The Cu–Na complex (CuZn–NaZn) in zinc oxide ZnO (charge 0, spin 1, about Cs symmetry, nucleus: Zn with 4 O at 1.96 to 1.97 Å, 3.25 Å from the atom with the most spin, mean of 2 alike) was studied in DFT-HSE06, where its ⁶⁷Zn quadrupolar coupling constant C$_Q$ equals 6.86 MHz, its η equals 0.83, its spin density integrated over the atom's Voronoi cell equals 0.005 electrons, its N$_s$↑ − N$_s$↓ in the atom's PAW sphere equals -0.002 electrons and its N$_d$↑ − N$_d$↓ in the atom's PAW sphere equals 0.007 electrons.